Simulation summary

compound & symmetry & functional & directionally averaged hole effective mass (harmonic mean) [m₀] \\
\hline
Cu3NbSe3Te & R3m & LDA & 0.447 \\
ordered Cd0.75Zn0.25Se0.75Te0.25 & Pm, #6 & r²SCAN & 0.269 \\